MACE-MPA-0 (machine-learned potential) predicts that orthorhombic MnIrCoSi (Imm2, no. 44) has a Voigt–Reuss–Hill shear modulus of 68.95 GPa, an aggregate Young's modulus Y (VRH) of 187.8 GPa, a polycrystalline Poisson's ratio ν (Hill average) of 0.362, a longitudinal sound speed in the polycrystalline material of 5.362 km/s, a v_t (polycrystal) of 2.492 km/s and a Debye temperature (elastic) of 360.1 K. r2SCAN+D3(BJ) predicts that orthorhombic GaSI (Pmn21, no. 31) has a Voigt–Reuss–Hill shear modulus of 12.52 GPa, an aggregate Young's modulus Y (VRH) of 30.76 GPa and a polycrystalline Poisson's ratio ν (Hill average) of 0.228. PBEsol predicts that orthorhombic CdZn2HgSTe3 (Amm2, no. 38) has a Voigt–Reuss–Hill shear modulus of 18.29 GPa, an aggregate Young's modulus Y (VRH) of 48.88 GPa, a frequency of the highest optical mode at Γ in the computed cell of 257.0 cm^-1, a ΔH_mix relative to CdHg3STe3 (Amm2) and CdZn3STe3 (Amm2) of 11.19 meV/atom, a polycrystalline Poisson's ratio ν (Hill average) of 0.336 and a longitudinal sound speed in the polycrystalline material of 3.448 km/s. SevenNet-l3i5+D3(BJ) (machine-learned potential) gives trigonal Sr2CN2F2 (P-3m1, no. 164) a Voigt–Reuss–Hill shear modulus of 19.14 GPa, an aggregate Young's modulus Y (VRH) of 51.37 GPa, an elastic stiffness coefficient c11 of 85.34 GPa, an elastic stiffness coefficient c12 of 34.05 GPa, an elastic stiffness coefficient c13 of 37.83 GPa and an elastic stiffness coefficient c33 of 99.25 GPa.